Simulation summary

Task: estimate the HSE06 on r²SCAN geometries result for a Zn atom (neighbours O at 1.88, 1.90 and 1.95 Å; nearest metal Zn at 3.07 Å; 2.02 Å from the defect) at an O vacancy (charge +1; the missing O was bonded to 1 Ga and 2 Zn; nearest metals Ga at 1.6 Å, Zn at 2.0 Å, Zn at 2.4 Å, Ga at 2.7 Å and Ga at 2.7 Å) in amorphous InGaZnO₄ generated with a cooling rate of 270 K/ps (remark: a learned potential made the glass; this form is never the stable one in HSE06).
Answer: Ns↑ − Ns↓ in the atom's PAW sphere 0.003 electrons, p-projected spin density integrated over the atomic PAW sphere 0.012 electrons and atomic d spin population ρd within the PAW radius 0.011 electrons